First-principles data

Pd2In [C2/m], (110) surface, 3.7 Å film | DFT (r2SCAN) | work function: 4.38 eV
orthorhombic PbCa3H2 [Cmcm], (110) slab, thickness t = 6.9 Å | hybrid DFT (HSE06) (remark: doubtful) | work function: 2.86 eV
monoclinic Zn2IrMg2 [C2/c], (001) slab, thickness t = 9.9 Å | r2SCAN+SOC | work function: 3.98 eV
tetragonal MgCa2Sr2 [I4/mmm], (100) slab, thickness t = 8.3 Å | hybrid DFT (HSE06) | work function: 2.69 eV
monoclinic Y5S6 [C2/m], (010) slab, thickness t = 17.3 Å | DFT (r2SCAN) | work function: 2.76 eV
orthorhombic Pt2GeBi [Pbcm], (010) slab, thickness t = 10.9 Å | DFT (PBEsol) | work function: 4.39 eV
Fe3In [P63/mmc], (0001) surface, 8.4 Å film | DFT (PBEsol) | work function: 4.71 eV
tetragonal AuPd2Hf [P4/mmm], (110) slab, thickness t = 9.7 Å | TM | work function: 4.59 eV